Within r2SCAN+rVV10, MoZrN2 (P-6m2) (biaxially strained by +2% in the (10-10) plane) (remark: doubtful) is found to have a ⟨vF⟩ of 2.540 10⁵ m/s.
Within PBE, ZrTiO4 (P-4m2) is found to have a V/N of 10.9 Å^3/atom.
Within PBEsol, MnLiSeTe (Cm) (+1.5% uniaxial deformation along [100]) is found to have a net magnetization of 0.00 Bohr magnetons per atom.
SrK3 (Pm-3m) was studied in PBEsol, where its V/N equals 65.4 Å^3/atom.